1. Tl₄GaI₅ (I4, tetragonal): r²SCAN+rVV10 calculated least direct gap 2.08 eV, calculated band gap with spin-orbit coupling 1.80 eV
2. KIrCl₄ (C2/c, monoclinic): HSE06 hybrid DFT calculated least direct gap 3.65 eV, calculated band gap with spin-orbit coupling 3.46 eV, calculated least direct gap with spin-orbit coupling 3.50 eV